formula	functional	remark	result
the reaction CH2CHCHCH2* → CH2CHCCH2* + H* on Ru(10-15)	harmonic transition-state theory on r2SCAN+rVV10//rev-vdW-DF2	the same calculation in rev-vdW-DF2 missed its lab check on barriers	log10(kf/s⁻¹) at 200 °C 4.9; log10(kf/s⁻¹) at 300 °C 6.3; log10(kf/s⁻¹) at 400 °C 7.2; log10 of the site-normalized backward rate constant in s⁻¹ at unit coverages, 300 °C 7.0; log₁₀ of the surface reaction probability per collision from the gas phase at 300 °C 0.0
the reaction Zn(C2H5)2* + MoF6* → Zn(C2H5)2F* + MoF5* on Mo(110)	harmonic transition-state theory on optB88-vdW//rev-vdW-DF2	the same calculation in rev-vdW-DF2 missed its lab check on barriers; an adsorbed state has a lower form, perhaps behind a barrier; the path may rise further; only an estimate, as no saddle converged; further bonds break past the saddle	common logarithm of the rate constant of the forward reaction in s⁻¹ per site, at 200 °C and unit coverages 11.5; common logarithm of the rate constant of the forward reaction in s⁻¹ per site, at 300 °C and unit coverages 11.7; common logarithm of the rate constant of the forward reaction in s⁻¹ per site, at 400 °C and unit coverages 11.8
dissociation of adsorbed HI into adsorbed H and I on the Al-terminated γ-TiAl(110) surface	harmonic transition-state theory on r2SCAN+rVV10//rev-vdW-DF2	the same calculation in rev-vdW-DF2 missed its lab check on barriers; the path may rise further; only an estimate, as no saddle converged; the slab's lower magnetic state isn't used	log10(kf/s⁻¹) at 200 °C 12.8; log10(kf/s⁻¹) at 300 °C 12.9; log10(kf/s⁻¹) at 400 °C 13.0; log10 of the site-normalized backward rate constant in s⁻¹ at unit coverages, 300 °C -2.4; log₁₀ of the surface reaction probability per collision from the gas phase at 300 °C -0.1
NH3(ads) → NH2(ads) + H(ads) on Al-terminated RuAl(100)	harmonic transition-state theory on rev-vdW-DF2	this method missed its lab check on barriers	log10(kf/s⁻¹) at 200 °C 3.6; log10(kf/s⁻¹) at 300 °C 5.1; log10(kf/s⁻¹) at 400 °C 6.2; log10 of the site-normalized backward rate constant in s⁻¹ at unit coverages, 300 °C 1.7; log₁₀ of the surface reaction probability per collision from the gas phase at 300 °C -2.8